Calculated properties

| Formula | Space group | System | expt. | Method | Result |
|---|---|---|---|---|---|
| C2SiW | P63/mmc | - | - | r2SCAN meta-GGA | ρ_calc 10.64 g/cm³; energy relative to competing phases 483 meV per atom; E_coh 6.72 eV atom⁻¹; density of states at the Fermi energy 0.04 per eV per atom |
| F10HN3O16P2Zr4 | P1 | - | - | r2SCAN meta-GGA | ρ_calc 2.44 g/cm³; energy relative to competing phases 81 meV per atom |
| IrMo3Te5 | P-1 | no spin | - | r2SCAN+rVV10 | ρ_calc 7.50 g/cm³; E_coh 4.50 eV atom⁻¹ |
| Ag2BaGe2 | I4/mmm | - | - | r2SCAN meta-GGA | ρ_calc 7.20 g/cm³; energy relative to competing phases 16 meV per atom; E_coh 3.47 eV atom⁻¹; density of states at the Fermi energy 0.35 per eV per atom |
| O4SbV | I41md | - | O4SbV (P42/mnm): density 5980 kg/m³, or 5.98 g/cm³ | r2SCAN+U | ρ_calc 5.94 g/cm³; energy relative to competing phases -18 meV per atom |
| AuPSe4 | P-1 | - | - | rev-vdW-DF2 | ρ_calc 5.32 g/cm³; energy relative to competing phases 36 meV per atom |
| Cu3FeGaO9Rh3 | P3m1 | - | - | r2SCAN+U | ρ_calc 6.57 g/cm³; energy relative to competing phases 25 meV per atom |
| BaK5Nb6O18 | P4/mmm | - | - | r2SCAN meta-GGA | ρ_calc 5.02 g/cm³; energy relative to competing phases 2 meV per atom; E_coh 6.05 eV atom⁻¹; density of states at the Fermi energy 0.13 per eV per atom |
| Cu3Sb3Y | P4/nmm | - | - | r2SCAN+rVV10 | ρ_calc 7.70 g/cm³; energy relative to competing phases 38 meV per atom; E_coh 3.96 eV atom⁻¹; density of states at the Fermi energy 0.34 per eV per atom |
| Mn6FeIr3Ga2 | I-4m2 | - | - | r2SCAN meta-GGA | ρ_calc 11.10 g/cm³; E_coh 4.65 eV atom⁻¹; density of states at the Fermi energy 0.451 per eV per atom |
| In23C40F37 | P1 | no spin | - | r2SCAN+rVV10 | ρ_calc 4.38 g/cm³; E_coh 5.39 eV atom⁻¹ |
| ordered FeGe0.2Si0.8 | R-3m | - | - | r2SCAN meta-GGA | ρ_calc 7.30 g/cm³; energy relative to competing phases 95 meV per atom; E_coh 4.73 eV atom⁻¹; density of states at the Fermi energy 0.15 per eV per atom |
| CMo4Ta | P4/nmm | - | - | r2SCAN meta-GGA | ρ_calc 11.25 g/cm³; energy relative to competing phases -12 meV per atom; E_coh 6.59 eV atom⁻¹; density of states at the Fermi energy 0.41 per eV per atom |
| N5TaW2 | I4mm | - | - | r2SCAN meta-GGA | ρ_calc 11.24 g/cm³; energy relative to competing phases 237 meV per atom; E_coh 6.52 eV atom⁻¹; density of states at the Fermi energy 0.23 per eV per atom |
| GaInPtSe5 | P-1 | no spin | - | r2SCAN+rVV10 | ρ_calc 6.90 g/cm³; E_coh 3.66 eV atom⁻¹ |
| Ag2CdGeO4 | C2/m | - | - | r2SCAN meta-GGA | ρ_calc 7.17 g/cm³; energy relative to competing phases 42 meV per atom; E_coh 3.80 eV atom⁻¹ |
| IrMgRh2YZn | Cm | - | - | r2SCAN meta-GGA | ρ_calc 9.53 g/cm³; energy relative to competing phases 69 meV per atom; E_coh 4.80 eV atom⁻¹; density of states at the Fermi energy 0.84 per eV per atom |
| AgNbO4Sr | Imma | - | - | r2SCAN meta-GGA | ρ_calc 5.48 g/cm³; energy relative to competing phases 39 meV per atom; E_coh 5.72 eV atom⁻¹ |
| Cr2GeMn | P4/nmm | - | - | r2SCAN meta-GGA | ρ_calc 6.76 g/cm³; energy relative to competing phases 29 meV per atom; E_coh 3.57 eV atom⁻¹; density of states at the Fermi energy 0.36 per eV per atom |
| Se3Sn | P1 | - | - | r2SCAN+rVV10 | ρ_calc 5.49 g/cm³; energy relative to competing phases 24 meV per atom; E_coh 3.20 eV atom⁻¹ |
| SbSiSe4 | P-1 | - | - | r2SCAN+rVV10 | ρ_calc 4.42 g/cm³; energy relative to competing phases 28 meV per atom; E_coh 3.42 eV atom⁻¹ |
| O4SSi | P3m1 | - | - | r2SCAN+rVV10 | ρ_calc 2.50 g/cm³; energy relative to competing phases 321 meV per atom; E_coh 4.96 eV atom⁻¹ |
| Cu4HfO4 | P-3m1 | - | - | r2SCAN meta-GGA | ρ_calc 7.00 g/cm³; energy relative to competing phases 309 meV per atom; E_coh 5.00 eV atom⁻¹; density of states at the Fermi energy 0.42 per eV per atom |
| CrN3Ta5 | Cm | - | - | r2SCAN meta-GGA | ρ_calc 14.29 g/cm³; E_coh 7.29 eV atom⁻¹; density of states at the Fermi energy 0.40 per eV per atom |
| AgNaSe | P4/nmm | - | - | r2SCAN meta-GGA | ρ_calc 5.36 g/cm³; energy relative to competing phases -20 meV per atom; E_coh 2.90 eV atom⁻¹ |
| VPd5Cu2 | P4/mmm | - | - | r2SCAN meta-GGA | ρ_calc 10.63 g/cm³; energy relative to competing phases -7 meV per atom; E_coh 4.33 eV atom⁻¹; density of states at the Fermi energy 0.52 per eV per atom |
| CNb8 | P21 | - | - | r2SCAN meta-GGA | ρ_calc 8.31 g/cm³; energy relative to competing phases 32 meV per atom; E_coh 6.73 eV atom⁻¹; density of states at the Fermi energy 1.02 per eV per atom |
| GeTe3W | C2/m | - | - | r2SCAN+rVV10 | ρ_calc 7.48 g/cm³; energy relative to competing phases 166 meV per atom; E_coh 3.92 eV atom⁻¹ |
| MoCr3H4 | P63/mmc | - | - | DFT (PBEsol) | ρ_calc 7.50 g/cm³; energy relative to competing phases 39 meV per atom; density of states at the Fermi energy 0.50 per eV per atom |
| Nb2O5Ru | Cmcm | - | - | r2SCAN meta-GGA | ρ_calc 6.25 g/cm³; energy relative to competing phases 526 meV per atom; E_coh 6.17 eV atom⁻¹; density of states at the Fermi energy 0.22 per eV per atom |
| IrO5Y2 | P-1 | - | - | r2SCAN meta-GGA | ρ_calc 7.18 g/cm³; energy relative to competing phases 128 meV per atom; E_coh 6.36 eV atom⁻¹ |
| Mn4VO5 | I4/m | - | - | r2SCAN+U | ρ_calc 5.40 g/cm³; energy relative to competing phases 30 meV per atom |